LDA (VWN) run on CoCrRhSe4 (Cm), parallel spins finished: highest spin moment of any atom = 2.180 μB
HSE06 run on La4Ni3PtO10 (P-1), -3% (001) biaxial strain finished: highest spin moment of any atom = 1.719 μB, elastic strain energy = 17.59 meV atom⁻¹, average of the two in-plane principal stresses (tension taken as positive) = -7.149 GPa
LDA run on CdNi2Br6 (P-31m) finished: highest spin moment of any atom = 1.343 μB, G_VRH = 13.40 GPa, isotropic Young's modulus in the Voigt–Reuss–Hill (VRH) scheme = 35.29 GPa, elastic constant C11 = 83.36 GPa, elastic constant C12 = 29.60 GPa, elastic constant C13 = 15.38 GPa
PBEsol+SOC run on Pd9NiAg2 (P4/mmm), -3% biaxial strain in the (001) plane, other dimensions held (remark: doubtful: the k-mesh, or the interpolation on it, may be too coarse) finished: highest spin moment of any atom = 0.703 μB